Calculated properties

Compound; Symmetry; Case; Functional; Result
Ti3MoRh2; P-3m1; (10-10) surface, 7.5 Å film; PBEsol; average DOS within approximately ±0.2 eV of the Fermi level 0.743 states/eV per atom
cobalt phosphosulfide; No. 31; (100) face, 13.4 Å thick film; LDA; workfunction 5.1 eV